Calculated properties

Formula & Case & Theory & Remark & Result \\
\hline
rutile (TiO$_2$) & F incorporated on the O sublattice neighboring Al incorporated on the Ti sublattice, charge -1, spin 1/2, about C1 symmetry, nucleus: Ti with 6 O at 1.92 to 2.00 Å, 3.57 Å from the atom with the most spin, mean of 2 alike & DD-PBE0 on HSE06 geometries & hardly checked against measurements for such a metal; much of the isotropic part may be the PAW potential's error; the orbital term is left out, and may be large & ⁴⁷Ti Fermi contact term a$_{iso}$ -2.05 MHz \\
layered hexagonal GaN alloyed with Be and Hf (12.5% and 12.5% of the cation sublattice, respectively), flat layers imposed & unstressed, disorder represented by a single Ga$_{36}$Be$_6$Hf$_6$N$_{48}$ quasirandom cell & r²SCAN & not checked against measurements & relative energy (wurtzite phase = 0) 328.4 meV per formula unit \\
α-cristobalite SiO$_2$(101) with a single-silanol density of 4.9 nm⁻² & band of the O-H stretch of weakly hydrogen-bonded OH bonded to Si (the 2nd highest in wavenumber of 3 such; one mode per cell) at the reacting site after the step Zr-O-H* + HfCl4 → Zr-O-HfCl3* + HCl (earlier: ZrCl4 binds at O-H and loses Cl as HCl, then H2O replaces the grafted group's Cl with OH, releasing HCl (three times)), in-plane cell area of 1.6 nm² & rev-vdW-DF2 & the product may have lower forms & d$_{avg}$ of the bonds involved in the stretching mode 0.979 Å \\
fluorinated wurtzite ZnO(10-10), with 11.9 F per nm² & Mo atom (bonded to 6 F, and to O of the surface) of intact adsorbed MoF6, coverage 0.75 per nm² & PBEsol ΔSCF on r2SCAN+rVV10 geometries & its lab check passed, but had no case like this; the surface is metastable, as it has a lower form; partly dissociated, with a bond stretched by over 18%; its calibration, in a metal, may not carry over; at best metastable, as a reacted form is lower; a bond of the surface opens; less sure, as electrons probably drifted into a level that the hole pulls down; functionals disagree widely; less sure for a transition metal in a compound & Mo 3d5/2 binding energy (referenced to the vacuum level of the adsorbate-free surface, calibrated to one measured line) 240.30 eV \\
fluorinated m-HfO$_2$(-111) at a coverage of 18.3 F atoms nm⁻² & C atom (bonded to 2 H and C, and to Hf of the surface) of intact adsorbed AlEt3, θ = 0.76 nm⁻² & PBEsol ΔSCF on r2SCAN+rVV10 geometries & its lab check passed, but had no case like this; the surface is metastable, as it has a lower form; partly dissociated, with a bond stretched by over 18%; a bond of the surface opens & C 1s binding energy (referenced to the vacuum level of the adsorbate-free surface, calibrated to one measured line) 290.26 eV \\
In-Ga-Zn oxide (amorphous, 2:1:2 metal atomic ratio) & O atom (bonded to 2 In, 1 Ga and 1 Zn; 2.71 Å from the defect) at an O vacancy holding one H (charge -1; as H on metal; the missing O was bonded to 1 Ga and 3 Zn; nearest metals Zn at 1.7 Å, Ga at 2.1 Å, Zn at 2.5 Å, Zn at 2.8 Å and In at 2.8 Å) & LAK on r2SCAN geometries & such values missed their lab check; a learned potential made the glass; it may ionize in a larger cell; metals trap two of the electrons, and in HSE06 such forms are almost never as stable as charge +1 & oxygen-17 quadrupolar coupling C_Q -2.28 MHz \\
H$_2$* splitting into 2 H* on Ru(10-15) precovered with 2.4 Me-amd per nm² & 1.69 nm² cell, Me-amd: N,N'-dimethylacetamidinate & harmonic transition-state theory on optB88-vdW//rev-vdW-DF2 & the same calculation in rev-vdW-DF2 missed its lab check on clean surfaces' barriers; any barrier to entering the layer is left out & log10(reaction probability per collision from the gas) at 300 °C, site blocking by the layer ignored -1.8 \\
4H-SiC & Si vacancy neighboring S incorporated on the C sublattice, 4H polytype, charge 0, spin 1, on the hexagonal site of C and the hexagonal site of Si, about Cs symmetry, nucleus: Si with 4 C at 1.83 to 1.90 Å, 1.83 Å from the atom with the most spin, mean of 2 alike & HSE & the isotropic part lacks core polarization & isotropic ²⁹Si hyperfine parameter A$_{iso}$ 13.3 MHz; b(²⁹Si) (A∥ = a + 2b) -0.13 MHz \\